First-principles data

| Crystal | Space group | Case | Functional | Remark | VBM depth below vacuum [eV] |
|---|---|---|---|---|---|
| wurtzite MgTe(11$\bar{2}$0) | - | d$_{slab}$ = 9.1 Å | LDA | - | 6.11 |
| InTaO4 | - | (001) film, about 8 Å thick | GGA-PBE | - | 6.57 |
| S1 Se1 W1 | P$\bar{3}$m1 | free-standing 2D crystal, 3 monolayers | LDA+SOC | doubtful | 4.68 |
| Ge1 Se4 Sn1 | P2/m | free-standing 2D crystal, 2 monolayers | PBE+D3(BJ) | - | 5.91 |
| Pb1 Se1 Sn1 Te1(100) | P4/nmm | d$_{slab}$ = 6.6 Å | HSE | - | 4.50 |
| In2SeS | P63mc | sheet, 1 layer | r2SCAN+D3(BJ) | doubtful | 6.40 |
| In1 Sb3 Se3 Te3 | - | neutral Te antisite on the Se site (Te$_{Se}$) (site 2 of 3) in a sheet, 20-atom simulation cell | r²SCAN | - | 5.26 |
| Al2 As2 In3 P3(010) | Cm | d$_{slab}$ = 8.2 Å | GGA-PBE | - | 5.18 |
| t-HfO$_{2}$(100) | - | d$_{slab}$ = 8.9 Å | LDA | - | 5.43 |
| Ge1 S2(0001) | P3$_{2}$21 | d$_{slab}$ = 9.2 Å | r²SCAN | - | 6.89 |
| In1 N3 Sc2(001) | Immm | d$_{slab}$ = 19.2 Å | WC | - | 3.46 |
| ferroelectric LiNbO3 | R3c | (11-20) surface, 7.8 Å film | HSE06@PBE | - | 8.36 |